Computed values

Formula	Symmetry	Theory	Result
CsClF₂	No. 194	BLYP	lowest optical phonon at the zone centre (negative if imaginary) 11.06 cm⁻¹
Ti3Rh2In3	P-62m	PBEsol	energy of formation -0.50 eV/atom